Q: What does rev-vdW-DF2 give for the band of the symmetric Ru-Si stretch of Si bonded to two C and three Ru (mixed with the motion of the slab's own bonds; one mode per cell) at the reacting site after the step SiMe3* → SiMe2* + Me* (earlier: SiMe3(NMe2) dissociates at its bond to NMe2) on bare Ru(0001) (1.0 nm² cell) (remark: the product may have lower forms)?
A: The average interatomic distance in the bonds that stretch is 2.411 Å.

Q: What does PBEsol give for monoclinic HfO2, space group P21/c, with Sn substituted on 6.25% of the cation sublattice (epitaxially strained to the (001) plane of the polar phase at 0% biaxial strain, in its own lowest-energy orientation, single Hf30Sn2O64 SQS) (remark: not checked against measurements)?
A: The mean static dielectric constant at fixed strain is 18.1, the static κ normal to the film at fixed strain, long axis out-of-plane, 2-fold axis in-plane is 15.2, the ⟨ε∞⟩ is 4.99, the lowest principal static dielectric constant at constant strain is 14.9, the median principal value of the static relative permittivity tensor, constant strain is 19.4 and the largest principal low-frequency dielectric constant, clamped (fixed strain) is 20.2.

Q: What does ωB97M-V/SMD//B3LYP-D4 give for the second intermediate in the aqueous cleavage of the Si-Si bond of SiF2-Si on an edge of a ten-atom cage cut from silicon and capped with H, as on a (100) face (a cluster model of silicon) by NH2O⁻ (3 further explicit waters, etchant at 1 mol/L, associative path; at this point: adduct)?
A: The WBI of the Si–Si bond to the leaving group is 0.77, the intrinsic atomic orbital (IAO) charge on the Si center is 1.31 e and the IAO atomic charge on the departing Si atom is -0.11 e.

Q: What does rev-vdW-DF2 give for an ordered monolayer of the phosphonic acid C11H23O3P (R-PO(OH)2 → RPO3H* + H*, R = undec-10-enyl, H* on a surface anion) on bare monoclinic HfO2(001) (2.53 molecules per nm², 2 per cell) (remark: this kind of calculation missed its lab check; protons moved, so the layer isn't quite the equation's product; includes a rearrangement of the surface)?
A: The ML thickness (top atom of uncoated substrate to top atom of film, leaving out H) is 8.4 Å.

Q: What does RPBE//rev-vdW-DF2 give for dissociation of adsorbed N2H4 into 2 adsorbed NH2 on Ir(111) at a F precoverage of 7.8 nm⁻² (1.03 nm² of surface per periodic cell) (remark: not checked against measurements)?
A: The reaction energy for separately adsorbed reactants and products is -0.14 eV.

Task: estimate the LAK on r2SCAN geometries result for an O atom (bonded to 1 In and 2 Ga; 3.55 Å from the defect) at an O vacancy (charge 0; the missing O was bonded to 1 In, 1 Ga and 1 Zn; nearest metals Ga at 1.5 Å, In at 1.8 Å, Zn at 2.5 Å, Ga at 3.3 Å and Ga at 3.5 Å) in amorphous oxide with a metal composition of In:Ga:Zn = 1:4:1 (remark: such values missed their lab check; a learned potential made the glass).
Answer: ¹⁷O quadrupolar coupling constant C_Q 4.57 MHz

Q: What does ωB97M-V//r2SCAN+rVV10 give for acetic acid adsorbed on bare 4H-SiC(11-20) (coverage 0.93 per nm², reacted: split into C2H3O2 (on C and Si) and H (on C), 1 O-H bond opened) (remark: the same calculation in r2SCAN+rVV10 missed its lab check; other products may be lower)?
A: The reactive chemisorption energy, gas-phase reference (negative = exothermic) is -5.45 eV.

Q: What does ωB97X-D3(BJ) give for the gas-phase IrCl3···SiH2I2 adduct formed prior to ligand exchange to IrCl2I and SiH2ClI (S = 1)?
A: The relative entropy at 298 K and 1 bar (vs. separated reactants) is -182.4 J/(mol K), the Ir···Si separation in the additional bonding contact between the reactants is 2.34 Å, the Mayer bond order (MBO) of the additional Ir–Si bond linking the reactants is 0.63, the Ir···H separation in the additional bonding contact between the reactants is 1.66 Å, the Mayer bond order (MBO) of the additional Ir–H bond linking the reactants is 0.48 and the Hirshfeld partial charge summed over the first reactant's atoms is -0.35 e.

Task: estimate the LAK on r2SCAN geometries result for an O atom (bonded to 1 In and 3 Zn; 3.45 Å from the defect) at interstitial H (charge -1; as a hydroxyl; nearest metals Zn at 2.5 Å, In at 2.8 Å, In at 3.0 Å, In at 3.1 Å and Zn at 3.2 Å) in amorphous In-Ga-Zn oxide (In:Ga:Zn = 2:1:2) (remark: such values missed their lab check; a learned potential made the glass; metals trap two of the electrons, and in HSE06 such forms are almost never as stable as charge +1).
Answer: ¹⁷O quadrupolar coupling constant C_Q 2.76 MHz

Q: What does r2SCAN+rVV10 give for HNMe2 adsorbed on α-quartz SiO2(10-10) with 7.6 vicinal silanols per nm² (associative (non-dissociative) adsorption at 0.76 nm⁻²) (remark: this method missed its lab check; at best metastable, as a reacted form is lower in r2SCAN+rVV10)?
A: The adsorption energy (negative if bound) is -0.87 eV.

Task: estimate the binary-encounter-Bethe (BEB) theory on G0W0 levels//ωB97X-D3(BJ) result for gaseous Zr(SiH3)Cl3 (name: trichloro(silyl)zirconium) (remark: not checked against measurements).
Answer: electron collisional ionisation rate coefficient in a Maxwellian plasma with kT_e = 2 eV 4.3e-16 m³/s, electron collisional ionisation rate coefficient in a Maxwellian plasma with kT_e = 3 eV 4e-15 m³/s, electron collisional ionisation rate coefficient in a Maxwellian plasma with kT_e = 5 eV 2.7e-14 m³/s and electron collisional ionisation rate coefficient in a Maxwellian plasma with kT_e = 10 eV 1.4e-13 m³/s

Q: What does HSE06 on r2SCAN geometries give for a Ga atom (bonded to 4 O; 2.11 Å from the defect) at an O vacancy with two H 4.0 and 5.8 Å away (charge +2; as one H on metal and a hydroxyl; the missing O was bonded to 3 Ga; the metals nearest to the vacant site are Ga at 2.1 Å, Ga at 2.2 Å, Ga at 2.6 Å, Ga at 2.8 Å and Ga at 3.0 Å) in amorphous In-Ga oxide (In:Ga = 1:5) (remark: such values missed their lab check; a learned potential made the glass; includes a lasting rearrangement of the glass; the sign means little, as η is near 1)?
A: The C_Q (e²qQ/h) of ⁷¹Ga is 21.0 MHz.

Q: What does r2SCAN+rVV10//rev-vdW-DF2 give for a SiHCl3 adsorbate on Si-terminated NbSi2(10-12) bearing 16.3 F atoms nm⁻² (1.53 nm² of surface per periodic cell) (remark: the same calculation in rev-vdW-DF2 missed its lab check on clean surfaces; the surface itself rearranges; an adsorbed state may be short-lived; the layer has a lower arrangement that the search missed; may include a further rebuilding of the surface)?
A: The ΔE_ads relative to the clean surface (positive = weaker adsorption) is 0.06 eV.

Task: estimate the PBEsol result for interstitial H in a stack of monoclinic HfO2(001) sandwiched between TiN(111) electrodes (N = 6.3×10¹³ cm⁻², inside the electrode at 2.8 Å from interface 1) (remark: one site in one model).
Answer: qB(H), the net Bader charge -0.35 e

Q: What does transition-state theory with Eckart tunneling on PW6B95-D3(BJ)//ωB97X-D3(BJ) give for the gas-phase protolysis Ir(EtCp)(CO)2 + CH3OH → Ir(CH3O)(CO)2 + EtCpH (EtCpH: 1-ethylcyclopentadiene) (remark: the same calculation in ωB97M-V missed its lab check on rates; part of the path wasn't followed, so the barrier may be higher)?
A: The log10 of the high-pressure-limit rate constant (cm³ molecule⁻¹ s⁻¹) at 100 °C is -30.7, the log10 of the high-pressure-limit rate constant (cm³ molecule⁻¹ s⁻¹) at 200 °C is -26.5, the log10 of the high-pressure-limit rate constant (cm³ molecule⁻¹ s⁻¹) at 300 °C is -24.3 and the log10 of the high-pressure-limit rate constant (cm³ molecule⁻¹ s⁻¹) at 400 °C is -22.9.

Task: estimate the r2SCAN result for Ge_3≡Ge• with added OH near the interface of HfO2 on Ge(001) (0.6 Å from the bottom HfO2/Ge(001) interface (interface 2), on the Ge side) (remark: one site in one model; the site was built around H, so may be tight; a lower structure may be missing; the passivant also bonds to other atoms; a nearby site is lower; a lower state of another sort isn't counted; its depth differs with its charge; not checked against measurements).
Answer: passivation reaction energy (exothermic negative), exchanging atoms with O2 and H2 gas molecules, Fermi level at mid-gap of germanium -3.54 eV and reaction energy for passivation by H2O with release of 1/2 H2 (EF at Ge mid-gap, negative = exothermic) -1.05 eV